Calculated properties

compound & system & functional & remark & Gibbs energy barrier at 25 °C (largest rise from the reactants or any minimum reached first, even off the path) [kJ/mol] & log10 of the Eyring rate per bond in s⁻¹ (25 °C, 1 mol/L of preassociated etchant) \\
\hline
HF-mediated cleavage, with H₃PO₄, of the Si–O bond in the SiO_xN_y cluster Si(NH₂)₂(OH)–OSiH₃ in aqueous solution & 1 M pre-complexed etchant, +3 explicit H2O, associative route & ωB97M-V/C-PCM//B3LYP-D4 & this method missed its lab check; probably overstates the barrier, as another protonated group would leave first & 69.4 & 0.6 \\